Computed values

Formula, Case, Functional, Remark, "Ru 3d5/2 BE (vs. EF, one-point calibration to experiment) [eV]", Ru 3d5/2 BE shift from the substrate signal [eV]
Ru(0001) with 1 ML of H in fcc sites, "surface Ru atom (bonded to 2 H and 9 Ru; level with the adsorbate-free surface's top heavy atom; one of 3 alike) beside reacted CH3 (turned into CH4 (with H from the slab, with no bond to the surface)), 0.99 nm⁻² coverage", RPBE ΔSCF on r2SCAN+rVV10 geometries, other products may be lower, 279.75, -0.25